According to DFT (r2SCAN), Hf3ZrO8 (space group I-42m, #121) has a volume of 11.2 Å³ per atom.
At the r²SCANh level, PdIn16Ge7S32 (space group C2/m, #12) shows a volume of 22.5 Å³ per atom.
At the r²SCAN+rVV10 level, Ta17Se3S4 (space group P4/nmm, #129) shows a volume of 17.7 Å³ per atom.
At the DFT (r2SCAN) level, BaFe10Ge5 (space group P4/m, #83) shows a volume of 15.3 Å³ per atom.